First-principles data

When LiGdCr2O8 (space group I-4m2) is calculated with r2SCAN + spin-orbit coupling, the orbital moments (spins along c, Gd) is 0.014 μB and the orbital moments (spins along a, Gd) is 0.014 μB.
When CoNiPt4 intermetallic (space group P4/mmm) is calculated with r2SCAN + spin-orbit coupling, the orbital moments (spins along c, Co) is 0.080 μB, the orbital moments (spins along c, Ni) is 0.035 μB, the orbital moments (spins along [110], Co) is 0.043 μB and the orbital moments (spins along [110], Ni) is 0.010 μB.
We ran r2SCAN + spin-orbit coupling on Lu6FeSb2 (space group P-62m) and found that its orbital moments (spins along c, Fe) is 0.035 μB.
We ran r2SCAN + spin-orbit coupling on VRhPd intermetallic (space group Cmcm) and found that its orbital moments (spins along a, V) is 0.005 μB, its orbital moments (spins along a, Rh) is 0.016 μB and its orbital moments (spins along c, Rh) is 0.013 μB.
When magnesium chromium oxide (MgCrO3) (space group Pnma) is calculated with r2SCAN + spin-orbit coupling, the orbital moments (spins along c, Cr) is -0.031 μB.
When MgMnZn6 intermetallic (space group Pmm2) is calculated with r2SCAN + spin-orbit coupling, the orbital moments (spins along a, Mn) is 0.012 μB and the orbital moments (spins along [0 −0.09 1], Mn) is 0.010 μB.
When CrFeAl intermetallic (space group I4mm) is calculated with r2SCAN + spin-orbit coupling, the orbital moments (spins along c, Cr) is -0.006 μB, the orbital moments (spins along c, Fe) is 0.036 μB, the orbital moments (spins along [110], Cr) is -0.004 μB and the orbital moments (spins along [110], Fe) is 0.034 μB.
When iron gold oxide (FeAuO4) (space group I4_1md) is calculated with r2SCAN + spin-orbit coupling, the orbital moments (spins along c, Fe) is 0.019 μB and the orbital moments (spins along [1 −1 0], Fe) is 0.019 μB.
When FeNiAl2 (space group Fm-3m) is calculated with r2SCAN + spin-orbit coupling, the orbital moments (spins along c, Fe) is 0.031 μB and the orbital moments (spins along a, Fe) is 0.029 μB.
We ran r2SCAN + spin-orbit coupling on lanthanum manganese nickel germanide (La2MnNi4Ge3) (space group P-4m2) and found that its orbital moments (spins along c, Mn) is 0.011 μB and its orbital moments (spins along a, Mn) is 0.012 μB.
We ran r2SCAN + spin-orbit coupling on NbV2Fe3 (space group P4/mmm) and found that its orbital moments (spins along c, Nb) is -0.010 μB.
When Eu2H3Br (space group P-3m1) is calculated with r2SCAN + spin-orbit coupling, the orbital moments (spins along c, Eu) is -0.037 μB.
When FePd7Cu4 intermetallic (space group P-3m1) is calculated with r2SCAN + spin-orbit coupling, the orbital moments (spins along c, Fe) is 0.048 μB and the orbital moments (spins along a, Fe) is 0.057 μB.
When MnNi2Pt intermetallic (space group P4/mmm) is calculated with r2SCAN + spin-orbit coupling, the orbital moments (spins along c, Mn) is 0.026 μB, the orbital moments (spins along c, Pt) is 0.030 μB, the orbital moments (spins along a, Mn) is 0.016 μB, the orbital moments (spins along a, Ni) is 0.023 μB and the orbital moments (spins along a, Pt) is 0.068 μB.
We ran r2SCAN + spin-orbit coupling on scandium cobalt arsenide (ScCoAs2) (space group P4/nmm) and found that its orbital moments (spins along a, Co) is 0.016 μB.
We ran r2SCAN + spin-orbit coupling on Eu2CN2Cl2 (space group C2/m) and found that its orbital moments (spins along [1 0 0.35], Eu) is -0.012 μB and its orbital moments (spins along b, Eu) is -0.010 μB.
We ran r2SCAN + spin-orbit coupling on FePd3 (space group Pmmn) and found that its orbital moments (spins along a, Fe) is 0.073 μB and its orbital moments (spins along b, Fe) is 0.066 μB.
We ran r2SCAN + spin-orbit coupling on GdGaF6 (space group R-3) and found that its orbital moments (spins along c, Gd) is 0.015 μB and its orbital moments (spins along a, Gd) is 0.016 μB.
We ran r2SCAN + spin-orbit coupling on scandium chromium aluminum carbide (Sc2CrAlC) (space group P4/mmm) and found that its orbital moments (spins along c, Cr) is -0.017 μB and its orbital moments (spins along a, Cr) is -0.015 μB.
We ran r2SCAN + spin-orbit coupling on TaCoAs (space group Pnma) and found that its orbital moments (spins along c, Ta) is -0.026 μB, its orbital moments (spins along b, Ta) is -0.026 μB and its orbital moments (spins along b, Co) is 0.062 μB.
When VNi3Ir (space group Cm) is calculated with r2SCAN + spin-orbit coupling, the orbital moments (spins along [103], V) is -0.015 μB, the orbital moments (spins along [103], Ir) is 0.043 μB, the orbital moments (spins along b, V) is -0.006 μB and the orbital moments (spins along b, Ir) is 0.043 μB.
When molybdenum iron silicide (MoFe14Si) (space group Cmmm) is calculated with r2SCAN + spin-orbit coupling, the orbital moments (spins along c, Mo) is 0.018 μB and the orbital moments (spins along b, Mo) is 0.002 μB.
We ran r2SCAN + spin-orbit coupling on MnNi2Rh intermetallic (space group I-4m2) and found that its orbital moments (spins along c, Mn) is 0.016 μB and its orbital moments (spins along a, Mn) is 0.022 μB.
We ran r2SCAN + spin-orbit coupling on manganese rhodium phosphide (MnRhP) (space group Pnma) and found that its orbital moments (spins along b, Mn) is 0.014 μB, its orbital moments (spins along a, Mn) is 0.018 μB and its orbital moments (spins along a, Rh) is 0.011 μB.